KLaNb4O12 [Amm2] | at 0 K, r2SCAN | maximum r_ij^S 77.56 pm/V | clamped n³r along the optimal direction 924.7 pm/V | max. n³r^S/ε (ε parallel to the field) 11.43 pm/V
BaPbBr3Cl [Pmc21] | at 0 K, r2SCAN | maximum r_ij^S 17.29 pm/V | clamped n³r along the optimal direction 149.2 pm/V | max. n³r^S/ε (ε parallel to the field) 8.89 pm/V
Li₅NbSi₂O₉·H₂O [P1, No. 1] | at 0 K, r2SCAN | maximum r_ij^S 11.22 pm/V | largest n³r at constant strain 65.6 pm/V | maximum clamped electro-optic figure of merit n³r/ε (ε along the field) 6.07 pm/V
Zn₂VN₃ [Cmc2₁, No. 36] | at 0 K, LDA | maximum r_ij^S 6.42 pm/V | largest n³r at constant strain 175.6 pm/V | max. n³r^S/ε (ε parallel to the field) 9.89 pm/V
LiTaSi₂O₇ [P2₁, No. 4] | at 0 K, r2SCAN | maximum r_ij^S 2.62 pm/V | clamped n³r along the optimal direction 13.5 pm/V | max. n³r^S/ε (ε parallel to the field) 1.50 pm/V
KSrIrH6 [F-43m] | at 0 K, r2SCAN | maximum r_ij^S 4.65 pm/V | clamped n³r along the optimal direction 28.2 pm/V | max. n³r^S/ε (ε parallel to the field) 3.74 pm/V
K4LiNb3O10 [Cm] | at 0 K, r2SCAN | maximum r_ij^S 22.50 pm/V | largest n³r at constant strain 157.9 pm/V | maximum clamped electro-optic figure of merit n³r/ε (ε along the field) 7.80 pm/V
CsHIF₇ [P1̄, No. 2] | at 0 K, the Pockels tensor | maximum r_ij^S 0.00 pm/V | max. n³r^S/ε (ε parallel to the field) 0.00 pm/V | clamped n³r along the optimal direction 0.0 pm/V
AuAlGeSe₄ [I4̄, No. 82] | at 0 K, r2SCAN+rVV10 | maximum r_ij^S 4.85 pm/V | largest n³r at constant strain 123.4 pm/V | maximum clamped electro-optic figure of merit n³r/ε (ε along the field) 10.29 pm/V
NaGeNbO₅ [Cc, No. 9] | at 0 K, r2SCAN+rVV10 | maximum r_ij^S 32.81 pm/V | largest n³r at constant strain 276.8 pm/V | maximum clamped electro-optic figure of merit n³r/ε (ε along the field) 10.47 pm/V
VO₂F·H₂O [Cm, No. 8] | at 0 K, r2SCAN+rVV10 | maximum r_ij^S 17.67 pm/V | largest n³r at constant strain 128.3 pm/V | maximum clamped electro-optic figure of merit n³r/ε (ε along the field) 20.26 pm/V
defect chalcopyrite HgGa2S4 [I-4] | at 0 K, r2SCAN | maximum r_ij^S 5.85 pm/V | largest n³r at constant strain 87.5 pm/V | maximum clamped electro-optic figure of merit n³r/ε (ε along the field) 7.80 pm/V
Pb₂(BO₃)I [P321, No. 150] | at 0 K, r2SCAN+rVV10 | maximum r_ij^S 2.54 pm/V | largest n³r at constant strain 23.1 pm/V | maximum clamped electro-optic figure of merit n³r/ε (ε along the field) 2.33 pm/V
MoSb₂O₆ [Fmm2, No. 42] | at 0 K, r2SCAN | maximum r_ij^S 9.51 pm/V | largest n³r at constant strain 102.0 pm/V | maximum clamped electro-optic figure of merit n³r/ε (ε along the field) 8.63 pm/V
KOH [P2₁/c, No. 14] | at 0 K, the Pockels tensor | maximum r_ij^S 0.00 pm/V | max. n³r^S/ε (ε parallel to the field) 0.00 pm/V | clamped n³r along the optimal direction 0.0 pm/V
K₃Nb(O₂)₄ [I4̄2m, No. 121] | at 0 K, r2SCAN+rVV10 | maximum r_ij^S 2.34 pm/V | largest n³r at constant strain 10.4 pm/V | maximum clamped electro-optic figure of merit n³r/ε (ε along the field) 0.72 pm/V
BaZnSe₂ [Cmc2₁, No. 36] | at 0 K, r2SCAN | maximum r_ij^S 3.85 pm/V | largest n³r at constant strain 57.0 pm/V | max. n³r^S/ε (ε parallel to the field) 3.06 pm/V
K2Li2(SeO3)(SeO4) [Pc] | at 0 K, r2SCAN | maximum r_ij^S 2.62 pm/V | clamped n³r along the optimal direction 9.4 pm/V | max. n³r^S/ε (ε parallel to the field) 1.72 pm/V
K2TlAsS3 [Cm] | at 0 K, r2SCAN | maximum r_ij^S 10.37 pm/V | largest n³r at constant strain 110.8 pm/V | max. n³r^S/ε (ε parallel to the field) 10.94 pm/V
Ga₂Te₃ [Cc, No. 9] | at 0 K, r2SCAN | maximum r_ij^S 12.72 pm/V | largest n³r at constant strain 380.7 pm/V | maximum clamped electro-optic figure of merit n³r/ε (ε along the field) 28.05 pm/V
perovskite-type RbNbO₃ [Amm2, No. 38] | at 0 K, r2SCAN | maximum r_ij^S 131.21 pm/V | clamped n³r along the optimal direction 1313.4 pm/V | max. n³r^S/ε (ε parallel to the field) 17.85 pm/V
chalcopyrite LiGaTe2 [I-42d] | at 0 K, r2SCAN | maximum r_ij^S 5.36 pm/V | largest n³r at constant strain 91.2 pm/V | maximum clamped electro-optic figure of merit n³r/ε (ε along the field) 10.13 pm/V
Rb₂TlPb₃F₉ [P31m, No. 157] | at 0 K, PBEsol | maximum r_ij^S 6.71 pm/V | largest n³r at constant strain 36.6 pm/V | max. n³r^S/ε (ε parallel to the field) 1.28 pm/V
Tl₄BS₃I [Cc, No. 9] | at 0 K, r2SCAN | maximum r_ij^S 6.51 pm/V | clamped n³r along the optimal direction 96.1 pm/V | max. n³r^S/ε (ε parallel to the field) 6.25 pm/V